Calculated properties

| Crystal | Symmetry | Method | Result | observed |
|---|---|---|---|---|
| weberite-type Dy3TaO7 | C2221 | DFT (r2SCAN) | index of refraction for a-polarized light 2.069; refractive index for light polarized along the b axis 2.072; refractive index for light polarized along the c axis 2.028 | - |
| MgHg2S3 (magnesium mercury sulfide) | Imm2 | DFT (r2SCAN) | index of refraction for a-polarized light 2.609; refractive index for light polarized along the b axis 2.535; refractive index for light polarized along the c axis 2.520 | - |
| La3SbS6 | Cmc21 | r2SCAN and r2SCAN+rVV10 | index of refraction for a-polarized light 2.489; refractive index for light polarized along the b axis 2.648; refractive index for light polarized along the c axis 2.783 | - |
| δ-Al(OH)3 | - | DFT (r2SCAN) | index of refraction for a-polarized light 1.630; refractive index for light polarized along the b axis 1.647; refractive index for light polarized along the c axis 1.654 | Al(OH)3 (gibbsite, P21/c): refractive index 1.577 (at 589 nm, two equal principal indices), refractive index 1.58 (at 589 nm) |
| SrHfGe2O7 | C2 | DFT (r2SCAN) | refractive index with the optical electric field at polar angle 28° from the z-axis and azimuthal angle 180° from the x-axis 1.816; refractive index for light polarized along the b axis 1.832; refractive index with the optical electric field at polar angle 62° from the z-axis and azimuthal angle 0° from the x-axis 1.861 | - |
| Sr2ZnSbP | Cmc21 | DFT (r2SCAN) | index of refraction for a-polarized light 3.141; refractive index for light polarized along the b axis 2.814; refractive index for light polarized along the c axis 2.876 | - |
| MgZnTe2 | P-4m2 | r2SCAN and r2SCAN+rVV10 | n (E ⊥ c) 2.512; refractive index for light polarized along the c axis 2.480 | - |
| Mo3Se2S4 | P3m1 | r2SCAN and r2SCAN+rVV10 | n (E ⊥ c) 3.847; refractive index for light polarized along the c axis 2.312 | - |